First-principles data

zinc-blende gallium monoarsenide [F-43m, cubic], Zn–vacancy defect pair (Zn_Ga–V_As), charge +1, spin 1/2, about Cs symmetry, nucleus: As with 4 Ga at 2.45 to 2.46 Å, 6.19 Å from the atom with the most spin
functional: HSE06
remark: this charge is never the stable one; the isotropic part lacks core polarization; in a test radical the isotropic part was over 25% off the all-electron value
Fermi contact hyperfine constant of ⁷⁵As: 28.2 MHz
axial hyperfine interaction parameter b for ⁷⁵As (where A∥ = a + 2b): 4.23 MHz